Simulation summary

With MACE-MPA-0 (machine-learned potential), we obtain for CdGe2ZnO4 in Pm an enthalpy of formation of -1.3 eV per atom.

Calculations on CaCs₂ClI₃ in Immm, No. 71 with AM05 (remark: doubtful: it includes the strain energy of another functional's geometry) yield an enthalpy of formation of -1.8 eV per atom.

Calculations on Pt₂Cr in Immm, No. 71 with r²SCAN+rVV10 (remark: not the ground state; doubtful) yield an enthalpy of formation of -0.1 eV per atom.

Calculations on AlAgMg₂Te₄ in I4̄2m, No. 121 with DFT-PBEsol yield an enthalpy of formation of -0.6 eV per atom.

Calculations on AlCoGe in P4/nmm, No. 129 with DFT-r2SCAN yield an enthalpy of formation of -0.3 eV per atom.

Calculations on Al₄CN₂O in I4̄2m, No. 121 with DFT-PBEsol yield an enthalpy of formation of -1.4 eV per atom.

With r²SCAN+SOC, we obtain for VCu₃S₃Se in R3m, No. 160 an enthalpy of formation of -0.7 eV per atom.

Calculations on potassium orthotungstate (K₂WO₄) in Fd3̄m, No. 227 with DFT-r2SCAN yield an enthalpy of formation of -2.3 eV per atom. When K2WO4 (C2/m) is measured, the formation enthalpy is -1510.3 kJ/mol.

Calculations on Ru₃WSi₄ in R3, No. 146 with DFT (LDA) yield an enthalpy of formation of -0.5 eV per atom.

With DFT (LDA), we obtain for ordered Hg₀.₆Zn₀.₄Se in R3m, No. 160 (remark: doubtful: it includes the strain energy of another functional's geometry) an enthalpy of formation of -0.3 eV per atom.

With DFT-r2SCAN, we obtain for SnLiAs in P3m1, No. 156 (remark: doubtful: it includes the strain energy of another functional's geometry) an enthalpy of formation of -0.4 eV per atom.

Calculations on IrNiCu4 in P4/mmm with DFT (LDA) yield an enthalpy of formation of 0.1 eV per atom.

With DFT-HSE06, we obtain for Sn₃Pt₃LaBa₂ in R32, No. 155 an enthalpy of formation of -0.9 eV per atom.

With BEEF-vdW, we obtain for WIr7 in Fm-3m an enthalpy of formation of -0.1 eV per atom.

Calculations on HfTlKF₆ in P312, No. 149 with DFT (LDA) yield an enthalpy of formation of -3.3 eV per atom.

Calculations on MgHfZn6 in P4/mmm with DFT-HSE06 (remark: doubtful: it includes the strain energy of another functional's geometry) yield an enthalpy of formation of -0.1 eV per atom.

With DFT-r2SCAN, we obtain for copper(II) niobate (CuNb₂O₆) in P1̄, No. 2 (remark: not the ground state) an enthalpy of formation of -2.4 eV per atom.

Calculations on SmAs₂O₄Br in P4/mmm, No. 123 with DFT-r2SCAN yield an enthalpy of formation of -1.7 eV per atom.

Calculations on MgY3N in Pm-3m with TPSS yield an enthalpy of formation of -0.8 eV per atom.

With AM05+SOC, we obtain for ScFrTe₂ in P6₃/mmc, No. 194 (remark: doubtful: it includes the strain energy of another functional's geometry) an enthalpy of formation of -1.1 eV per atom.

Calculations on Lu₂O₂Te in P3̄m1, No. 164 with r²SCAN+D3(BJ) (remark: doubtful: it includes the strain energy of another functional's geometry) yield an enthalpy of formation of -3.1 eV per atom.

Calculations on Sn₃S₂Se in Immm, No. 71 with PET-MAD-S 1.6 (machine-learned potential) yield an enthalpy of formation of -0.4 eV per atom.

With PET-MAD-S 1.6 (machine-learned potential), we obtain for Li₂Pt₃ in P3̄m1, No. 164 an enthalpy of formation of -0.5 eV per atom.

Calculations on Ba2SrNa in Cmmm with rSCAN (remark: doubtful: it includes the strain energy of another functional's geometry) yield an enthalpy of formation of 0.0 eV per atom.